Crystal	Case	Functional	Remark	Gibbs energy of reaction at 25 °C [kJ/mol]
reaction HCl + Ge(OH)2(SiH3)2 → GeCl(OH)2(SiH3) + SiH4 in aqueous solution	1 mol dm⁻³ in pure water, undissociated forms, no explicit solvent	DLPNO-CCSD(T)/CBS//B3LYP-D4 plus ωB97M-V/SMD solvation	checked against only a few measurements	-74.4